crystal & space group & method & relative area of the predominant {hkl} family on the equilibrium crystal shape (ECS), from MLIP-optimized slabs without DFT reoptimization [%] & equilibrium morphology elongation (slabs optimised with an ML potential, not with DFT) & Wulff shape sphericity (MLIP-relaxed slabs, no DFT relaxation) \\
\hline
RbSc15O4 & P-6m2 & a learned potential, on slabs that it relaxed and DFT didn't & 79 & 1 & 0.53 \\